At the rev-vdW-DF2 level, CH3C(CH)OH(ads) → CH2C(CH)OH(ads) + H(ads) on the Ru(10-11) surface shows a breaking C-H bond distance at the TS of 1.51 Å, a magnitude of the TS imaginary frequency with the slab atoms held fixed of 885 cm-1, a Q_ads^TS (Bader, net) of -0.48 e and a ZPVE correction to the forward barrier height of -0.13 eV.